Simulation summary

When the band of the symmetric Mo-O stretch of O bonded to Mo (one mode per cell) at the reacting site after the step Si-H* + MoO2Cl2 → Si-MoO2Cl* + HCl on H–Si(100)(2×1) with one Si–H bond per dimer atom (simulation cell of 1.2 nm²) is calculated with r2SCAN+rVV10 (remark: the product may have lower forms), the harmonic wavenumber is 1009 1/cm and the ω_harm (D in place of H) is 1009 1/cm.
When gaseous RuS3⁺ (doublet, rearranged, cation of: ruthenium trisulfide) is calculated with ωB97X-D3(BJ), the harmonic vibrational frequency of mode 1 of 6 (ascending order) is 122 1/cm, the harmonic vibrational frequency of mode 2 of 6 (ascending order) is 124 1/cm, the harmonic vibrational frequency of mode 3 of 6 (ascending order) is 323 1/cm, the harmonic vibrational frequency of mode 4 of 6 (ascending order) is 363 1/cm, the harmonic vibrational frequency of mode 5 of 6 (ascending order) is 586 1/cm and the harmonic vibrational frequency of mode 6 of 6 (ascending order) is 690 1/cm.